First-principles data

ordered Sn0.6Ge0.4 (Cm, #8), silicon at the germanium position (Si_Ge) (next to 4 Ge and 4 Sn), 8.33% Si | MVS | density of states within about 0.4 eV of the Fermi level: 0.372 states/eV per atom
Pd-Al compound PdAl3 (P21/m, #11) | WC | density of states within about 0.4 eV of the Fermi level: 0.276 states/eV per atom
Cr-Mn-Pd compound CrMnPd6 (P4/mmm, #123) | r²SCAN | density of states within about 0.4 eV of the Fermi level: 1.076 states/eV per atom | spin polarisation near the Fermi level: 22.10 % | largest spin moment on one atom: 4.311 μB
Sc-Ru-Pd compound Sc3RuPd2 (P4/mmm, #123), neutral palladium-site vacancy (V_Pd), 24-atom cell | r²SCAN | density of states within about 0.4 eV of the Fermi level: 0.507 states/eV per atom
Ti4C3O (Cmmm) | r2SCAN+D3(BJ) | density of states within about 0.4 eV of the Fermi level: 0.305 states/eV per atom
ScCu9Al2 (C2/m), neutral O interstitial, 36-atom cell | GGA-PBEsol | density of states within about 0.4 eV of the Fermi level: 0.390 states/eV per atom
Nb-W-Mo compound Nb3WMo2 (Cmmm, #65) | BEEF-vdW | density of states within about 0.4 eV of the Fermi level: 0.719 states/eV per atom
W-Ru-Al compound WRu4Al3 (I4/mmm, #139) | optB86b-vdW | density of states within about 0.4 eV of the Fermi level: 0.387 states/eV per atom
Pd4Ni (R-3m), neutral Ni-on-Pd antisite (next to 3 Ni and 9 Pd), 35-atom cell | r²SCAN | density of states within about 0.4 eV of the Fermi level: 0.990 states/eV per atom | spin polarisation near the Fermi level: -37.56 % | net spin moment of the cell: 16.84 μB | largest spin moment on one atom: 1.125 μB
rock-salt hafnium nitride, platinum at the hafnium position (Pt_Hf), 1 in 16 | r2SCAN+SOC | density of states within about 0.4 eV of the Fermi level: 0.282 states/eV per atom
β-Ti3Au (Pm-3n, #223) | v2-sregTM | density of states within about 0.4 eV of the Fermi level: 1.084 states/eV per atom
Ir-Au-Zn compound Ir2AuZn4 (Cmmm, #65), aluminum at the zinc position (Al_Zn) (11-fold site), 1 in 16 | HSE12 | density of states within about 0.4 eV of the Fermi level: 0.186 states/eV per atom
Ti2InN (titanium indium nitride) (R3m, #160), neutral indium-site vacancy (V_In), 28-atom cell | HSE | density of states within about 0.4 eV of the Fermi level: 0.454 states/eV per atom
Ti-In compound Ti2In (I4/mmm, #139) | HISS | density of states within about 0.4 eV of the Fermi level: 0.555 states/eV per atom | elastic constant C11: 105.2 GPa | elastic constant C12: 181.2 GPa | elastic constant C13: 107.2 GPa | elastic constant C33: 151.3 GPa | elastic constant C44: 115.2 GPa
Ta-Co compound Ta2Co (I4/mcm, #140), aluminum at the cobalt position (Al_Co), 1 in 8 | GGA-PBEsol (remark: doubtful: the average over energy may be far from the value at the Fermi level itself, and can even change the other way) | density of states within about 0.4 eV of the Fermi level: 0.953 states/eV per atom
Pd-Sn compound PdSn5 (Fmmm, #69), zinc at the palladium position (Zn_Pd), 1 in 4 | r2SCAN+rVV10 | density of states within about 0.4 eV of the Fermi level: 0.410 states/eV per atom
Sr-Zn-Sn compound Sr3Zn2Sn2 (C2/m, #12) | r²SCAN | density of states within about 0.4 eV of the Fermi level: 0.435 states/eV per atom
Ti4Ni2O (titanium nickel oxide) (Fd-3m, #227) | r²SCAN | density of states within about 0.4 eV of the Fermi level: 0.747 states/eV per atom | spin polarisation near the Fermi level: 21.28 % | largest spin moment on one atom: 0.468 μB
Nb-V-Al compound NbVAl6 (P4/mmm, #123) | HSE | density of states within about 0.4 eV of the Fermi level: 0.136 states/eV per atom
Ru-Au-Zn compound RuAuZn2 (P4/mmm, #123) | r²SCAN | density of states within about 0.4 eV of the Fermi level: 0.377 states/eV per atom
A15 Nb3Ir, germanium at the iridium position (Ge_Ir), 1 in 8 | r2SCAN-L | density of states within about 0.4 eV of the Fermi level: 0.771 states/eV per atom
PdPt5Ge3 (palladium platinum germanide) (Amm2, #38) | GGA-PBEsol | density of states within about 0.4 eV of the Fermi level: 0.231 states/eV per atom | shear modulus (Hill average): 41.11 GPa | Young's modulus (Hill average): 115.7 GPa | highest zone-centre vibration of the computed cell: 252.3 cm⁻¹ | Poisson's ratio (Hill average): 0.407 | longitudinal speed of sound in a polycrystal: 4.070 km/s
Pt-Ni-Al compound PtNi3Al4 (I4/mmm, #139), neutral aluminum-on-platinum antisite defect (Al_Pt), 32-atom cell | GGA-PBEsol | density of states within about 0.4 eV of the Fermi level: 0.369 states/eV per atom
Ni5CuGe2 (nickel copper germanide) (Pbam, #55), aluminum at the germanium position (Al_Ge), 1 in 8 | r2SCAN+SOC | density of states within about 0.4 eV of the Fermi level: 0.460 states/eV per atom